- SrPbO2 (P4/mmm, #123): RPA@r2SCAN energy of mixing from SrO and PbO in the Fm-3m structure -42.70 meV/atom
- Sr3PbO4 (Pm-3m, #221): DFT (LDA) (remark: doubtful: it includes the strain energy of another functional's geometry) energy of mixing from SrO and PbO in the Fm-3m structure -37.04 meV/atom
- SrPb3O4 (Pm-3m): WC (remark: doubtful: it includes the strain energy of another functional's geometry) energy of mixing from SrO and PbO in the Fm-3m structure -31.96 meV/atom